At the DFT (PBEsol) level, a 6-atom Mo cluster on bare RuAl(110) (lowest flat-lying form) shows a shortest Mo-Mo distance within the cluster of 2.31 Å, a shortest distance to a surface Ru atom of 2.36 Å, a net Bader charge on the cluster of -0.14 e, a net Hirshfeld spin moment on the cluster of 0.0 μB and an adhesion energy against the free cluster frozen in this shape (positive if bound) of 20.42 eV.